Calculated properties

Formula & Symmetry & Case & Method & Remark & Result \\
\hline
free-standing (011) slab of polar orthorhombic (Pca21) ZrO2 with 8 cation layers & - & polar axis: c, cell area: 38 Å², adsorbed H2O: 2 per face, H⁺ moved from positive to negative face: 1 & r2SCAN+rVV10 & not checked against measurements & surface energy (mean of both faces, relative to the crystal and free H2O at 0 K) 0.39 J/m²; energy relative to the bulk monoclinic (P21/c) phase and free H2O at 0 K 149.4 meV per cation; energy of the crystal that it was cut from relative to the bulk monoclinic (P21/c) phase 34.8 meV per cation \\
free-standing (011) slab of polar orthorhombic (Pca21) HfO2 with 8 cation layers & - & P along c, 1 Cl⁻ added to the P+ surface and 1 H⁺ to the P− surface per 37 Å² & LDA on r2SCAN+rVV10 geometries & not checked against measurements & surface energy (mean of both faces, relative to the crystal and free HCl at 0 K) 1.24 J/m²; energy relative to the bulk monoclinic (P21/c) phase and free HCl at 0 K 408.2 meV per cation; energy of the crystal that it was cut from relative to the bulk monoclinic (P21/c) phase 48.6 meV per cation \\
free-standing (111) slab of polar orthorhombic (Pca21) Hf0.5Zr0.5O2 with 8 cation layers & - & polar c axis, layer-by-layer Hf/Zr ordering, coverage of 4 H2O on each face with 1 H⁺ relocated from the positive to the negative face, both per 45 Å² & r2SCAN+rVV10 & not checked against measurements & surface energy (mean of both faces, relative to the crystal and free H2O at 0 K) -0.30 J/m²; energy relative to the bulk monoclinic (P21/c) phase and free H2O at 0 K -15.3 meV per cation; energy of the crystal that it was cut from relative to the bulk monoclinic (P21/c) phase 38.7 meV per cation; energy change from the bare film (per cell, taking up H2O, negative if favorable) -11.680 eV \\
CuAl & C2/m & (001) surface, outer planes as cut: Al/Al/Al/Cu at depths of 0.0/0.2/0.4/1.7 Å, axes: 12.1 × 4.1 × 6.9 Å & rev-vdW-DF2 & not checked against measurements & surface energy (at mid-range chemical potentials) 1.50 J/m²; surface energy (Al-poor limit) 1.59 J/m²; surface energy (Al-rich limit) 1.41 J/m² \\